Computed values

## orthorhombic ordered Ge1.5Si1.5N4 in Imm2, uniaxial strain ε = +0.75% along [100]
PBE0@PBE results
calculated minimum direct band gap: 3.925 eV

## tetragonal MgAl2S2Se2 in I4_1md, under biaxial strain of +2.4% in the (001) plane
GGA-PBEsol results
calculated minimum direct band gap: 1.490 eV